Computed values

## RbNaCaH4 in I4mm
DFT-r2SCAN results
hole mass (harmonic mean over directions): 2.073 m_e

## Cs3O4F in I4/mmm
MS-B86bl results
density of states within about 0.2 eV of the Fermi level: 1.945 states/eV per atom

## Ni2AuSi in P4/mmm
DFT-PBEsol results
elastic constant C13: 186.9 GPa
elastic constant C33: 264.8 GPa
elastic constant C44: 91.34 GPa
Drude plasma energy (mean over directions): 4.549 eV
Drude plasma energy (in the basal plane): 4.779 eV
Drude plasma energy (along c): 4.050 eV

## VOCl2Br in C2/m, keeping the TaOCl2Br lattice
HSE06+D3(BJ) results
remark: without LO-TO splitting
highest zone-center phonon: 472 cm⁻¹